Calculated properties

| Crystal | Space group | Case | Theory | Remark | Result |
|---|---|---|---|---|---|
| IrSrZn2 | P6_3/mmc, No. 194 | (10-10) facet, film 7.4 angstroms in thickness | r²SCAN+D3(BJ) | - | work function 3.44 eV |
| CrPt3Si4Y2 | P-4m2, No. 115 | neutral Pt vacancy (VPt) (5-fold site), supercell of 30 atoms | MS-B86bl | - | density of states within about 0.4 eV of the Fermi level 0.365 states/eV per atom; spin polarisation near the Fermi level -3.40 %; net spin moment of the cell 8 μB; largest spin moment on one atom 2.795 μB |
| Hf2WTiC4 | R3m | neutral C vacancy (next to 3 Hf and 3 Ti), 32-atom cell, from the pure elements | PBEsol | - | formation energy 1.04 eV |
| AlTa2W | P4/mmm, No. 123 | Zn atom occupying an Al lattice site (ZnAl), 1/8 substitution | r²SCAN+SOC | - | substitution energy 0.50 eV |
| InLiNiZr | F-43m, No. 216 | neutral In vacancy (VIn), 32-atom cell, chemical potentials of the pure elements | PBEsol | - | formation energy 4.35 eV |
| Al4As3GaN2 | R3m, No. 160 | (11-20) facet, film 3.7 angstroms in thickness | HISS | doubtful: the cells may differ in a second way, such as a distortion that only some of them made, so their differences needn't come from the stated change | electron affinity 3.34 eV |
| BiCaCu | P4/nmm, No. 129 | - | PBEsol | - | density of states within about 0.2 eV of the Fermi level 0.152 states/eV per atom; shear modulus (Hill average) 23.95 GPa; Young's modulus (Hill average) 61.93 GPa; elastic constant C11 91.15 GPa; elastic constant C12 20.71 GPa; elastic constant C13 36.04 GPa |
| Al3AsBP3 | Cm, No. 8 | - | r²SCAN | - | density 2.881 g/cm³; mean distance to the nearest neighbour 2.190 Å; lattice constant a 12.41 Å; lattice constant b 3.735 Å; lattice constant c 6.541 Å; β of the conventional cell 99.38 ° |